GLLB-SC run on SnSb2Te4, 2D sheet, +0.75% biaxial strain in its plane finished: electron effective mass = 0.11 mₑ